DFT results

Calculations on tetragonal In4 Mg4 Zn1 (I4/mmm, No. 139) with r²SCAN yield an ωp of 7.55 eV, a r.m.s. Fermi speed of 11.2 ×10⁵ m/s, a bulk resistivity × electron mean free path of 10.3 ×10⁻¹⁶ Ω m², a lowest plasma frequency ωp of 7.33 eV, a largest principal plasma frequency of 7.98 eV and an electrical resistivity times electron mean free path (ρ·λ) for transport along the best axis of 9.10 ×10⁻¹⁶ Ω m².